Simulation summary

The Si PKA in silicon in Fd-3m, cubic (bonded to 4 Si, 144-atom cell at 0 K, kicked about 3° off [211], 22° from pointing at a bonded neighbour, on a line that passes 0.9 Å from the Si atom 2.2 Å ahead, one trajectory after a recoil of 15.7 eV) was studied in HSE06 on r²SCAN geometries (remark: not checked against measurements), where its trajectory maximum of E_pot − E_pot(perfect crystal) equals 14.29 eV.
The Al PKA in aluminum oxide (corundum structure, bonded to 6 O, 190-atom cell at 0 K, kicked along [1 -0.1 -0.9 0.02], 42° from pointing at a bonded neighbour, on a line that passes 0.5 Å from the Al atom 2.8 Å ahead, one trajectory after a recoil of 88.7 eV) was studied in r²SCAN molecular dynamics, where its potential energy increase ΔU with respect to the ideal lattice after 35.67 fs equals 48.13 eV, its potential energy increase ΔU with respect to the ideal lattice after 53.36 fs equals 60.99 eV, its potential energy increase ΔU with respect to the ideal lattice after 80.46 fs equals 52.41 eV, its potential energy increase ΔU with respect to the ideal lattice after 120.91 fs equals 42.32 eV, its potential energy increase ΔU with respect to the ideal lattice after 181.57 fs equals 33.44 eV and its potential energy increase ΔU with respect to the ideal lattice after 272.38 fs equals 27.85 eV.